Simulation summary

N12 gives a S_{Se} center (4-fold site) in rhombohedral triiron tetraselenide (#148) (1 in 16) (remark: doubtful: the average over energy may be far from the value at the Fermi level itself, and can even change the other way) a DOS within ~0.4 eV of EF of 0.714 states/eV per atom and a spin polarisation near the Fermi level of -1.92 %.